First-principles data

Crystal & Symmetry & Case & Theory & V/N [Å3/atom] \\
\hline
HfZrV2Ge2 & I4mm & - & DFT (r2SCAN) & 16.7 \\
stannite Cu$_2$ZnSiTe$_4$ & - & under 6 GPa pressure & DFT (r2SCAN) & 24.4 \\